First-principles data

* ordered Zn₂Ga₀.₅Al₂.₅S₆ (P1, #1): r²SCAN self-trapping energy of the hole polaron 0.97 eV, hole polaron level above the VBM 2.16 eV
* TaAlBa₂O₆ (Fm3̄m, #225): r²SCAN self-trapping energy of the hole polaron 0.31 eV, hole polaron level above the VBM 1.25 eV
* SrCaO2 (R-3m): r²SCAN self-trapping energy of the hole polaron 0.31 eV, hole polaron level above the VBM 1.10 eV
* Rb₂GeBr₄ (Pnma, #62): r²SCAN self-trapping energy of the hole polaron 0.97 eV, hole polaron level above the VBM 2.26 eV
* Cs2HgCl4 (Pnma): r²SCAN+rVV10 self-trapping energy of the hole polaron 1.06 eV, hole polaron level above the VBM 3.15 eV
* H₆O₁₂N₄ (P1̄, #2): r²SCAN+rVV10 self-trapping energy of the hole polaron 1.15 eV, hole polaron level above the VBM 2.77 eV
* KNaGe2O5 (P21/c): r²SCAN self-trapping energy of the hole polaron 1.16 eV, hole polaron level above the VBM 2.64 eV
* Be₈Se₈O₃₃ (P1, #1): r²SCAN self-trapping energy of the hole polaron 1.41 eV, hole polaron level above the VBM 2.92 eV
* PbSiTeO₆ (P312, #149): r²SCAN (remark: no self-trapped carrier was found) self-trapping energy of the hole polaron 0.00 eV
* Zn5O4F2 (Pnnm): r²SCAN (remark: no self-trapped carrier was found) self-trapping energy of the hole polaron 0.00 eV
* Na₂SbOF₅ (Pmn2₁, #31): r²SCAN+rVV10 self-trapping energy of the hole polaron 1.52 eV, hole polaron level above the VBM 3.06 eV
* Ta₂Ti₂O₉ (C2/c, #15): r²SCAN self-trapping energy of the hole polaron 0.38 eV, hole polaron level above the VBM 1.40 eV
* Ca₈Ga₁₂O₂₇ (R3m, #160): r²SCAN self-trapping energy of the hole polaron 1.53 eV, hole polaron level above the VBM 3.06 eV, depth of the small hole polaron state localised on oxygen 3.06 eV
* sodalite-type Al₆Ca₄O₁₃: r²SCAN self-trapping energy of the hole polaron 1.03 eV, hole polaron level above the VBM 2.13 eV, depth of the small hole polaron state localised on oxygen 2.13 eV
* N₄H₁₅CuAl₄F₁₆ (P1, #1): r²SCAN+rVV10 self-trapping energy of the hole polaron 1.75 eV, hole polaron level above the VBM 3.77 eV
* Zn4Ta2O9 (P-3c1): r²SCAN self-trapping energy of the hole polaron 0.24 eV, hole polaron level above the VBM 0.96 eV
* NaMg₂Mo₂O₈(OH)·H₂O (Cm, #8): r²SCAN self-trapping energy of the hole polaron 1.35 eV, hole polaron level above the VBM 2.85 eV, depth of the small hole polaron state localised on oxygen 2.85 eV
* Cs₂SbOF₅ (Cm, #8): r²SCAN+rVV10 self-trapping energy of the hole polaron 1.17 eV, hole polaron level above the VBM 2.53 eV
* cubic V₂HfO₇ (Pa3̄, #205): r²SCAN self-trapping energy of the hole polaron 0.54 eV, hole polaron level above the VBM 1.34 eV
* RbCuSc2Zr2F16 (P-1): r²SCAN self-trapping energy of the hole polaron 1.15 eV, hole polaron level above the VBM 2.37 eV
* Cs₂GaNH₂F₄ (P2₁, #4): r²SCAN self-trapping energy of the hole polaron 1.56 eV, hole polaron level above the VBM 3.22 eV
* Ge₂Sb₂O₉ (C2/c, #15): r²SCAN self-trapping energy of the hole polaron 0.64 eV, hole polaron level above the VBM 1.52 eV
* smithsonite (ZnCO3) (R-3c): r²SCAN self-trapping energy of the hole polaron 0.37 eV, hole polaron level above the VBM 1.20 eV
* Na3Ge3TaSi2O14 (P321): r²SCAN self-trapping energy of the hole polaron 1.57 eV, hole polaron level above the VBM 3.18 eV
* Ga₂Se₅ (C2/m, #12): r²SCAN+rVV10 (remark: no self-trapped carrier was found) self-trapping energy of the hole polaron 0.00 eV
* TiGeF6 (P1): r²SCAN+rVV10 self-trapping energy of the hole polaron 1.56 eV, hole polaron level above the VBM 3.32 eV
* V₃LaO₉ (C222₁, #20): r²SCAN self-trapping energy of the hole polaron 0.53 eV, hole polaron level above the VBM 1.32 eV
* RbGa4O(OH)3F8 (P1): r²SCAN self-trapping energy of the hole polaron 1.50 eV, hole polaron level above the VBM 3.05 eV
* TlLi₅O₄ (P4₂/nmc, #137): r²SCAN self-trapping energy of the hole polaron 0.46 eV, hole polaron level above the VBM 1.73 eV
* InTlF₄ (P2₁/m, #11): r²SCAN+rVV10 self-trapping energy of the hole polaron 1.18 eV, hole polaron level above the VBM 2.57 eV
* HfMgCu₂O₄ (Pnnm, #58): r²SCAN self-trapping energy of the hole polaron 0.19 eV, hole polaron level above the VBM 0.53 eV
* ordered Hf₀.₅Ti₀.₅O₂ (P2/c, #13): r²SCAN self-trapping energy of the hole polaron 0.52 eV, hole polaron level above the VBM 1.69 eV